[DFT-r2SCAN] orthorhombic Mg2InPN4 (#31): density = 4.38 g/cm³, energy above competing phases = 8 meV/atom, cohesive energy = 4.41 eV/atom
[DFT-r2SCAN] orthorhombic Ba2PtZn (#38): density = 6.74 g/cm³, energy above competing phases = 43 meV/atom, cohesive energy = 3.38 eV/atom, states at Fermi level = 0.67 per eV per atom
[r2SCAN+rVV10] RbMgAlF6 (Imma): density = 3.41 g/cm³, energy above competing phases = -12 meV/atom, cohesive energy = 5.07 eV/atom
[DFT-r2SCAN] tetragonal Ba8Zr3Sb4O24 (#139): density = 6.52 g/cm³, energy above competing phases = -39 meV/atom, cohesive energy = 5.72 eV/atom